First-principles data

crystal, space group, experiment, method, result
tin dioxide, Pbcn, "SnO2 (P42/mnm): refractive index 2.1 (single crystal, along c, typical value); SnO2 (cassiterite, P42/mnm): refractive index 1.997 (single crystal, at 589 nm, in the basal plane)", r2SCAN shifted to the HSE06 gap, refractive index at 589 nm (along a) 1.96; refractive index at 589 nm (along b) 1.98; refractive index at 589 nm (along c) 2.01
Mn3(PO4)2, P21/c, -, r2SCAN+U, hole mass (at 16° from the normal to the ab plane) 1.8 m_e; hole mass (along b) 2.9 m_e; hole mass (at 16° from a) 6.2 m_e